formula  symmetry  functional  result
SnBi3As6  #160  r2SCAN+rVV10  density 7.64 g/cm^3; ΔE vs. competing phases 51 meV atom⁻¹; cohesive energy 2.95 eV per atom; total density of states (TDOS) at E_F 0.24 per eV per atom
K3Mn2O8  R-3m  DFT (PBEsol)  density 2.96 g/cm^3; ΔE vs. competing phases -29 meV atom⁻¹; total density of states (TDOS) at E_F 0.54 per eV per atom